Formula  Space group  Method  Density [g/cm³]  Energy above competing phases [meV/atom]  Cohesive energy [eV/atom]  States at Fermi level [per eV per atom]
TcIr8  I4/mmm  r²SCAN+rVV10  21.47  -20  7.59  0.71